DFT results

r2SCAN+rVV10 predicts that the band of the Si-O stretch of OH bonded to Si (mixed with the bend of OH bonded to Si; motion of the slab's own bonds; the higher in wavenumber of 2 such; 2 modes per cell) at the reacting site after the step O-H* + SiMe3(OMe) → O-SiMe2(OMe)* + CH4 on α-cristobalite SiO2(101) with 4.9 single silanols per nm² (1.6 nm² cell) (remark: the product may have lower forms) has a mean internuclear distance r of the bonds taking part in the stretch of 1.618 angstrom, a k<sub>∥</sub> (Cartesian, interatomic, along the bond) of 28.3 eV/Å² and a weight of the assigned motion in the band of 57 %.